a-HfO₂ (6.7 OH/nm²), (cyclopentadienyl)trimethoxohafnium adsorbed on a full inhibitor layer of aniline (bound by aniline + OH* → C6H6N* + H2O; 4.2 per nm²), simulation cell cross-section 1.19 nm² by rev-vdW-DF2//r2SCAN+rVV10 (remark: not checked against measurements; one patch of a glass that a learned potential made) => non-dissociative adsorption energy (negative if bound) -0.58 eV
Mo (110), bare, MoCl5 adsorbed on a full inhibitor layer of benzoic acid (bound by PhCOOH → C7H5O2* + ½ H2; 2.0 per nm²), less one molecule per cell,, simulation cell cross-section 1.54 nm² by optB88-vdW//r2SCAN+rVV10 (remark: not checked against measurements; the adsorbed precursor has a lower state, perhaps behind a barrier) => non-dissociative adsorption energy (negative if bound) -6.10 eV
W (110), bare, H2O adsorbed on a full inhibitor layer of octylphosphonic acid (bound by OctPO3H2 → PC8H18O3* + ½ H2; 5.4 per nm²), simulation cell cross-section 1.48 nm² by optB88-vdW//r2SCAN+rVV10 (remark: r2SCAN+rVV10 missed its lab check on layers' densities and losses) => non-dissociative adsorption energy (negative if bound) -0.44 eV
bare TiN(100), bis(acetylacetonato)dioxomolybdenum adsorbed, 1.78 nm² cell by r2SCAN+rVV10 (remark: not checked against measurements; crowded by its periodic images; the adsorbed molecule has a nearly broken bond) => non-dissociative adsorption energy (negative if bound) -5.52 eV
a-SiO₂ (4.1 OH/nm²), bis(ethylcyclopentadienyl)ruthenium adsorbed on a full inhibitor layer of phenol (bound by phenol + OH* → C6H5O* + H2O; 4.1 per nm²), less one molecule per cell,, simulation cell cross-section 1.45 nm² by rev-vdW-DF2//r2SCAN+rVV10 (remark: not checked against measurements; one patch of a glass that a learned potential made; the slab has a lower form) => non-dissociative adsorption energy (negative if bound) -0.77 eV
amorphous WO₃ with 4.1 × 10¹⁴ OH/cm² (model of W native oxide), tricarbonyl(cycloheptatriene)molybdenum adsorbed, simulation cell cross-section 1.46 nm² by rev-vdW-DF2//r2SCAN+rVV10 (remark: not checked against measurements; one patch of a glass that a learned potential made) => non-dissociative adsorption energy (negative if bound) -0.80 eV
AlN(0001), with NH2 on three in four of the top Al atoms and NH3 on the rest, carrying the product of Ru(PhEt)(Et-chd) → Ru(PhEt)* + Et-chd, H2 adsorbed, 1.00 nm² cell by HSE06-D3(BJ)//r2SCAN+rVV10 (remark: not checked against measurements; includes a rearrangement of the surface; the polar slab has an unscreened field; the precursor's own reaction is doubtful) => non-dissociative adsorption energy (negative if bound) -0.04 eV
a-Si₃N₄ with 4.3 NH₂/nm² and 4.3 NH/nm², (cyclopentadienyl)tris(dimethylamido)hafnium adsorbed on a full inhibitor layer of octylphosphonic acid (bound by OctPO3H2 + NH2* → PC8H18O3* + NH3; 4.3 per nm²), simulation cell cross-section 1.16 nm² by rev-vdW-DF2//r2SCAN+rVV10 (remark: not checked against measurements; one patch of a glass that a learned potential made; the slab has a lower form) => non-dissociative adsorption energy (negative if bound) -0.55 eV
Ru (0001), bare, H2 adsorbed on a full inhibitor layer of butyltrihydroxysilane (bound by Si(nBu)(OH)3 → SiC4H11O3* + ½ H2; 5.1 per nm²), simulation cell cross-section 1.57 nm² by RPBE//r2SCAN+rVV10 (remark: r2SCAN+rVV10 missed its lab check on layers' densities and losses) => non-dissociative adsorption energy (negative if bound) 0.36 eV
Cu (111), bare, bis(ethylcyclopentadienyl)ruthenium adsorbed on a full inhibitor layer of isopropanol (bound by iPrOH → C3H7O* + ½ H2; 3.4 per nm²), simulation cell cross-section 1.48 nm² by r2SCAN+rVV10 (remark: not checked against measurements) => non-dissociative adsorption energy (negative if bound) -0.62 eV
a-Al₂O₃ with 7.2 F/nm², (1-ethyl-1,4-cyclohexadiene)(ethylbenzene)ruthenium adsorbed, simulation cell cross-section 1.11 nm² by rev-vdW-DF2//r2SCAN+rVV10 (remark: not checked against measurements; one patch of a glass that a learned potential made; the slab has a lower form) => non-dissociative adsorption energy (negative if bound) -1.30 eV
disordered RuO2 layer on Ru(0001), with 3.8 OH per nm² (a model of ruthenium's native oxide), bis(ethylcyclopentadienyl)ruthenium adsorbed on a full inhibitor layer of bis(dimethylamino)dimethylsilane (bound by SiMe2(NMe2)2 + H* → SiC4H12N* + C2H7N; 1.9 per nm²), less one molecule per cell,, 1.57 nm² cell by r2SCAN+rVV10 (remark: not checked against measurements; its electronic state is in doubt; one patch of a glass that a learned potential made) => non-dissociative adsorption energy (negative if bound) -0.87 eV